Simulation summary

AM05 gives the (1 0 0) face of AuIn$_{4}$ (space group C2/m) (12.1 Å slab) a work function of 3.86 eV. revPBE gives a (111) surface slab of HfIr$_{3}$ (with a thickness of about 9 Å) a work function of 4.34 eV. GGA-PBE predicts that a (10-10) surface slab of AgTiGe (with a thickness of about 12 Å, orientation given in the ordered crystal's own axes) has a work function of 3.85 eV. GGA-PBE gives the (11-20) face of HfWN$_{2}$ (space group P-6m2) (5.9 Å slab) a work function of 4.09 eV.